Compound & Symmetry & Method & Remark & m_e* [m_0] \\
\hline
ordered Ge0.1Si0.9 & R3m, no. 160 & GGA-PBEsol & - & 0.26 \\
MgBe3H4F4 & C2, no. 5 & r2SCAN+D3(BJ)-ATM & - & 0.84 \\
B2PN & R3m, no. 160 & TASK & - & 0.38 \\
SiSe2O6 & P21/c & optPBE-vdW & doubtful & 1.35 \\
RbCsAg2Au2P2 & C2, no. 5 & r2SCAN+D3(BJ)-ATM & doubtful & 0.36 \\
InSbF6 & C2/m, no. 12 & GGA-PBEsol & doubtful & 0.54 \\
MgZn2HgTe4 & Pm & r²SCAN & - & 0.09 \\
KYSSe & R3m, no. 160 & GGA-PBEsol & - & 0.53 \\
KLiSO4 & F-43m & rMGGAC & - & 0.67 \\
PbSWO6 & P3, no. 143 & rMS-RPBEl & - & 1.17 \\
Lu2S2Te & Immm, no. 71 & GGA-PBEsol & doubtful & 0.55 \\
sodium hexachlorozirconate(IV) (Na2ZrCl6) & R-3, no. 148 & r2SCAN+D3(BJ) & doubtful & 3.49 \\
Cs4Au2HCl & P2/m & GGA-PBEsol & doubtful & 0.52 \\
MgZnIn4O8 & F-43m & optPBE-vdW & - & 0.22 \\
In5Ga2P7 & I-4m2 & r²SCAN & - & 0.09 \\
Ca5As5P3 & Cm, no. 8 & optPBE-vdW & - & 0.46 \\